First-principles data

Co<sub>3</sub>Cd<sub>2</sub>B<sub>2</sub> (space group Cmmm, #65) / HSEsol / electronic DOS in a window of about ±0.2 eV centered on the Fermi energy: 0.237 states/eV per atom / electron spin polarization in an energy window around E<sub>F</sub>: -26.28 % / largest on-site spin moment: 1.926 μB
WHfSi<sub>2</sub> (space group Imm2, #44) / DFT (r2SCAN) / electronic DOS in a window of about ±0.2 eV centered on the Fermi energy: 0.367 states/eV per atom / ⟨v<sub>F</sub>⟩: 5.230 10⁵ m/s / direction-averaged Drude plasma frequency: 4.304 eV / direction-averaged ρλ: 15.91 10⁻¹⁶ Ω m²
MgAl<sub>2</sub>Si<sub>2</sub> (space group P-3m1, #164) / AM05 / electronic DOS in a window of about ±0.2 eV centered on the Fermi energy: 0.193 states/eV per atom
HfCrSi<sub>2</sub>C<sub>4</sub> (space group P3m1, #156), keeping the HfMoSi<sub>2</sub>C<sub>4</sub> lattice / WC / electronic DOS in a window of about ±0.2 eV centered on the Fermi energy: 0.193 states/eV per atom / electron spin polarization in an energy window around E<sub>F</sub>: -1.29 % / largest on-site spin moment: 1.548 μB
Y<sub>2</sub>PtAg (space group Fm-3m, #225) / mBEEF / electronic DOS in a window of about ±0.2 eV centered on the Fermi energy: 0.617 states/eV per atom / ⟨v<sub>F</sub>⟩: 5.750 10⁵ m/s
HfZr<sub>2</sub> (space group P-62m, #189) / LDA (VWN) / electronic DOS in a window of about ±0.2 eV centered on the Fermi energy: 1.050 states/eV per atom
WRhPt (space group Imm2, #44) / LDA (VWN) / electronic DOS in a window of about ±0.2 eV centered on the Fermi energy: 0.602 states/eV per atom / ⟨v<sub>F</sub>⟩: 5.634 10⁵ m/s
In<sub>2</sub>Bi<sub>2</sub>S<sub>5</sub> (space group P-3m1, #164) / vdW-DF-C09 / electronic DOS in a window of about ±0.2 eV centered on the Fermi energy: 0.218 states/eV per atom